DFT results

amorphous Si$_{3}$N$_{4}$ bearing 4.3 NH$_{2}$ groups and 4.3 NH groups per square nanometer, N atom (bonded to 2 C and Hf; one of 3 alike) of intact adsorbed Hf(NMe2)4, surface coverage 0.86 nm⁻²
functional: PBEsol ΔSCF on r2SCAN+rVV10 geometries
remark: not checked against measurements; one small patch, and a learned potential made the glass; the surface is metastable, as it has a lower form; a bond of the surface opens
core-level shift (CLS) of N 1s referenced to the N atom with 2 C and one Hf as nearest neighbors in an isolated Hf(NMe2)4 molecule: -0.76 eV

α-cristobalite SiO2(101) with 4.9 single silanols per nm², N atom (in C6H20GeHfN3O3; bonded to 2 C and Hf; one of 3 alike) of the adsorbed product of the step Ge-O-H* + Hf(NMe2)4 → Ge-O-Hf(NMe2)3* + HNMe2 (earlier: GeCl4 binds at O-H and loses Cl as HCl, then H2O replaces the grafted group's Cl with OH, releasing HCl (three times)), coverage 0.61 per nm²
functional: HSE06 ΔSCF on r2SCAN+rVV10 geometries
remark: not checked against measurements; the product may have lower forms
core-level shift (CLS) of N 1s referenced to the N atom with 2 C and one Hf as nearest neighbors in an isolated Hf(NMe2)4 molecule: -0.05 eV

Si(111):H with a single H on every topmost Si atom, N atom (in C9H24HfN3; bonded to 2 C and Hf; one of 3 alike) of the adsorbed product of the step Si-H* + Hf(NEtMe)4 → Si-Hf(NEtMe)3* + HNEtMe, surface coverage 0.87 nm⁻²
functional: HSE06 ΔSCF on r2SCAN+rVV10 geometries
remark: not checked against measurements; the product may have lower forms
change in N 1s binding energy from its value for N bonded to 2 C and one Hf in tetrakis(ethylmethylamido)hafnium(IV) vapour: 0.16 eV